First-principles data

r²SCAN gives B incorporated on the Cu sublattice in T′-lanthanum copper oxide [I4/mmm, no. 139] (site fraction 1/5) a lattice constant a of 4.035 Å, a lattice constant c of 12.50 Å, a mean distance from the doped site to its 4 nearest neighbours of 1.812 Å and a change in volume per atom of 1.166 %.

r²SCAN predicts that Cl substituting for Te (next to 6 Te) in PbTe3 [P4/nmm] (1 in 24) has a lattice constant a of 4.554 Å, a lattice constant c of 12.90 Å, a mean distance from the doped site to its 6 nearest neighbours of 3.338 Å and a change in volume per atom of -0.780 %.

r²SCAN predicts that Br(Te) (site 1 of 2) in La₈PtAs₃Te₄ [R-3m] (1 in 8) has a lattice constant a of 8.883 Å, a lattice constant c of 22.34 Å, a mean distance from the doped site to its 6 nearest neighbours of 3.378 Å and a change in volume per atom of -0.161 %.

r²SCAN predicts that Cr6MnFe [P4/mmm] (remark: doubtful) has a lattice constant a of 4.171 Å and a lattice constant c of 5.894 Å.

GGA-PBEsol gives ordered Sn₀.₂Ge₀.₈S₀.₄Se₀.₆ [R3m] a lattice constant a of 3.907 Å and a lattice constant c of 49.34 Å.

GGA-PBEsol predicts that Ti2InN [P63/mmc] has a lattice constant a of 3.052 Å and a lattice constant c of 13.89 Å. Measurements on it find a = 3.07, c = 13.97 Å (hexagonal).

r²SCAN predicts that Ga(Co) in Co₂CuAl₂ [R-3m] (1 in 14) has a lattice constant a of 2.676 Å, a lattice constant c of 30.82 Å, a mean distance from the doped site to its 12 nearest neighbours of 2.645 Å and a change in volume per atom of 0.990 %.

r²SCAN predicts that FrNiBr₃ [P6₃/mmc] has a lattice constant a of 7.684 Å and a lattice constant c of 6.287 Å.

r²SCAN gives Ti₅Ni₆Al [Immm] a lattice constant a of 4.066 Å, a lattice constant b of 6.385 Å, a lattice constant c of 12.05 Å, a density of 6.566 g/cm³, a mean distance to the nearest neighbour of 2.519 Å and a mean distance from Ni to its 13 nearest neighbours of 2.690 Å.

r²SCAN predicts that Pd₉Ni₂Te [P4/mmm] (remark: doubtful: the run may have ended in a false, metastable or unconverged electronic or spin state) has a lattice constant a of 3.915 Å and a lattice constant c of 11.67 Å.

r²SCAN gives Ca₃InO [Pm-3m] a lattice constant a of 4.871 Å, a density of 3.606 g/cm³, a mean distance to the nearest neighbour of 2.637 Å and a mean distance from Ca to its 2 nearest neighbours of 2.436 Å.

r²SCAN predicts that Ba₃Pd₂Zn₄ [C2/m] has a lattice constant a of 12.17 Å, a lattice constant b of 4.478 Å, a lattice constant c of 9.114 Å, a density of 6.021 g/cm³, a mean distance to the nearest neighbour of 2.865 Å and a β of the conventional cell of 100.2 °.